First-principles data

When NiAl2SiO6 in R3 is calculated with r²SCAN+U, the density is 4.60 g/cm³ and the energy above competing phases is 85 meV/atom.
We ran DD-r²SCANH with spin-orbit coupling on HgZnSn2P4 in I-42m and found that its calculated band gap is 0.7 eV.
We ran DFT-HSE06 on BiCs$_{4}$F$_{12}$Pb$_{2}$Tl in P2$_{1}$/m, No. 11 and found that its formation energy is -2.5 eV per atom.
We ran DFT-r2SCAN on Ni3InAs in P-6m2 and found that its shear modulus is 39 GPa and its Young's modulus is 108 GPa.
We ran DFT-r2SCAN on Sr3LaCu2O8 in Amm2 and found that its bulk modulus is 134 GPa.
We ran DFT-r2SCAN on anatase-type ZrO2 in I41/amd and found that its density is 4.75 g/cm³ and its cohesive energy is 7.48 eV/atom. Measurements on ZrO2 (monoclinic, P21/c) find a density of 5.73 g/cm³ (free from Hf). Measurements on ZrO2 (phase not stated) find a cohesive energy of 7.7 eV per atom (heat of atomization, solid oxide).
We ran DFT-r2SCAN on Rb2Sc2HfO6 in P63/mcm and found that its shear modulus is 39 GPa and its Young's modulus is 101 GPa.
We ran DFT-r2SCAN on GaNNi$_{3}$ in Pm$\bar{3}$m, No. 221 and found that its bulk modulus is 215 GPa.
We ran r²SCANh on Ga$_{5}$O$_{12}$Y$_{3}$ garnet and found that its formation energy is -2.8 eV per atom.
When B$_{4}$HfV in Immm, No. 71 is calculated with DFT-r2SCAN, the formation energy is -0.8 eV per atom.
When AlCuNi$_{5}$Pt$_{10}$Zn$_{3}$ in Pm, No. 6 is calculated with DFT-r2SCAN, the shear modulus is 83 GPa and the Young's modulus is 221 GPa.
We ran DFT-r2SCAN on Mo$_{3}$CH$_{3}$ in P3m1, No. 156 and found that its density is 8.48 g/cm³, its energy above competing phases is 157 meV/atom, its cohesive energy is 4.50 eV/atom and its states at Fermi level is 0.23 per eV per atom.